Calculated properties

Zn2CoGaN (space group P4/mmm, tetragonal) / LDA (VWN) / magnetic moment: 0.05 μB per atom